Calculated properties

orthorhombic Cs₂PdAuO₄ (010) [Amm2], thickness t = 13.0 Å
functional: HSE06 hybrid DFT
vacuum work function: 4.31 eV

RbCuTe3 [C2/c], (001) surface, 15.4 Å film
functional: r2SCAN+SOC
vacuum work function: 4.81 eV